First-principles data

When a surface Zr atom (bonded to 6 O; 1.4 Å below the adsorbate-free surface's top heavy atom) beside intact adsorbed NH3 on hydroxylated m-ZrO₂(-111) slab with 4.5 bridge-bonded OH per nm² of surface (adsorbed at a surface density of 0.75 × 10¹⁴ per cm²) is calculated with HSE06 ΔSCF on r²SCAN+rVV10 geometries (remark: its lab check passed, but had no case like this; its calibration, in a metal, may not carry over; a bond of the surface opens; less sure for a transition metal in a compound), the Zr 3d5/2 binding energy (referenced to the vacuum level of the adsorbate-free surface, calibrated to one measured line) is 186.51 eV.